## amorphous In-Ga-Zn-O (In:Ga:Zn = 4:2:3), Ga atom (bonded to 4 O; 2.32 Å from the defect) at interstitial H (charge -1; as H on metal; nearest metals In at 1.8 Å, Ga at 2.3 Å, Ga at 2.7 Å, Zn at 2.8 Å and Zn at 3.0 Å)
HSE06 on r²SCAN geometries results
remark: such values missed their lab check; a learned potential made the glass; usually not the lowest form at this charge
quadrupole coupling C_Q of ⁷¹Ga: 16.8 MHz